Computed values

ZrSb2O6F2 (P-3m1)
functional: r2SCAN+D3(BJ)
average volume per atom: 14.5 Å^3/atom

WRu2Pt (Amm2)
functional: PBEsol
average volume per atom: 14.3 Å^3/atom

Sr2CoSbO6 (I4/m)
functional: PBEsol
remark: not the ground state
average volume per atom: 12.1 Å^3/atom

HfTi2S6 (P-31m)
functional: r2SCAN+D3(BJ)
average volume per atom: 20.1 Å^3/atom